Simulation summary

We ran r2SCAN+rVV10 on Ba2SbTe5 (space group I4mm) and found that its electronic density of states at the Fermi level N(EF) is 0.25 per eV per atom.